Q: What does rev-vdW-DF2 give for H transfer from adsorbed CH2C(CH2)NH to the Ni/Si-terminated NiSi(010) surface (unit cell with b < a < c) to give CH2C(CH2)N* and H*?
A: The N-H bond length in the transition state (breaking bond) is 1.58 Å, the imaginary frequency of the transition state (magnitude, rigid slab) is 1148 cm-1, the net atomic Bader charges summed over the adsorbate in the transition state is -1.82 e and the zero-point energy contribution to the forward activation barrier is -0.18 eV.

Task: estimate the rev-vdW-DF2 result for the step NH3* + I* → NH2* + HI* on Mo5Si3(110) with Si termination.
Answer: N-H bond length in the transition state (breaking bond) 2.25 Å, dTS(H-I), forming bond 1.70 Å, imaginary frequency of the transition state (magnitude, rigid slab) 350 cm-1, net atomic Bader charges summed over the adsorbate in the transition state -0.66 e and zero-point energy contribution to the forward activation barrier -0.19 eV

Task: estimate the rev-vdW-DF2 result for N2H4* + F* -> NH2NH* + HF* on Ir (100).
Answer: N-H bond length in the transition state (breaking bond) 2.37 Å, dTS(H-F), forming bond 0.95 Å, imaginary frequency of the transition state (magnitude, rigid slab) 326 cm-1, net atomic Bader charges summed over the adsorbate in the transition state -0.12 e and zero-point energy contribution to the forward activation barrier -0.11 eV

Task: estimate the rev-vdW-DF2 result for the reaction NH* → H* + N* on Al/Ni-terminated NiAl(110) precovered with 7.5 Al(CH3) per nm² (cell cross-section 0.94 nm^2) (remark: the barrier may be too high, as the path starts above the reactants' lowest state; the surface itself rearranges; the layer rearranges into a higher form than its reference, and a lower one may exist).
Answer: N-H bond length in the transition state (breaking bond) 1.62 Å, imaginary frequency of the transition state (magnitude, rigid slab) 1023 cm-1, net atomic Bader charges summed over the adsorbate in the transition state -1.67 e and zero-point energy contribution to the forward activation barrier -0.18 eV

Task: estimate the rev-vdW-DF2 result for the reaction (CH3)3CNH2* → (CH3)3CNH* + H* on Mo(110) precovered with 1.8 CH2CHCHCH2 per nm² (1.12 nm² cell) (remark: the layer has a lower arrangement that the search missed).
Answer: N-H bond length in the transition state (breaking bond) 1.32 Å, imaginary frequency of the transition state (magnitude, rigid slab) 1266 cm-1, net atomic Bader charges summed over the adsorbate in the transition state -0.38 e and zero-point energy contribution to the forward activation barrier -0.19 eV

Task: estimate the rev-vdW-DF2 result for CH3NH2* dissociation to CH3NH* + H* at the (111) surface of platinum.
Answer: N-H bond length in the transition state (breaking bond) 1.90 Å, imaginary frequency of the transition state (magnitude, rigid slab) 404 cm-1, net atomic Bader charges summed over the adsorbate in the transition state 0.03 e and zero-point energy contribution to the forward activation barrier -0.23 eV

Q: What does rev-vdW-DF2 give for the surface reaction of acac ligands with adsorbed NH3 to adsorbed Hacac and NH2 on Rh(100) (Hacac: acetylacetone (enol), acac: acetylacetonate)?
A: The N-H bond length in the transition state (breaking bond) is 1.74 Å, the dTS(O-H), forming bond is 1.03 Å, the imaginary frequency of the transition state (magnitude, rigid slab) is 212 cm-1, the net atomic Bader charges summed over the adsorbate in the transition state is -0.69 e and the zero-point energy contribution to the forward activation barrier is -0.06 eV.

Task: estimate the rev-vdW-DF2 result for CH3O* + NH3* -> CH3OH* + NH2* on Hf/N-terminated HfN (100).
Answer: N-H bond length in the transition state (breaking bond) 3.86 Å, dTS(O-H), forming bond 0.97 Å, imaginary frequency of the transition state (magnitude, rigid slab) 323 cm-1, net atomic Bader charges summed over the adsorbate in the transition state -0.71 e and zero-point energy contribution to the forward activation barrier -0.05 eV

Q: What does rev-vdW-DF2 give for the NH2* + O* → NH* + OH* step on the (001) facet of the η2 phase of CuAl with Al/Cu termination, Miller indices referred to axes b < c < a?
A: The N-H bond length in the transition state (breaking bond) is 1.31 Å, the dTS(H-O), forming bond is 1.22 Å, the imaginary frequency of the transition state (magnitude, rigid slab) is 1014 cm-1, the net atomic Bader charges summed over the adsorbate in the transition state is -2.26 e and the zero-point energy contribution to the forward activation barrier is -0.14 eV.